First-principles data

compound & case & theory & remark & ¹⁷O NMR quadrupolar coupling parameter C_Q [MHz] \\
\hline
amorphous InGaZnO$_4$ with a low mass density of 4.75 g cm⁻³ & O atom (bonded to 1 In, 1 Ga and 2 Zn; 2.70 Å from the defect) at an O vacancy (charge 0; the missing O was bonded to 1 In, 1 Ga and 2 Zn; nearest metals Zn at 2.1 Å, Ga at 2.2 Å, In at 2.3 Å, Zn at 2.4 Å and Zn at 3.0 Å) & LAK on r2SCAN geometries & such values missed their lab check; a learned potential made the glass & 2.09 \\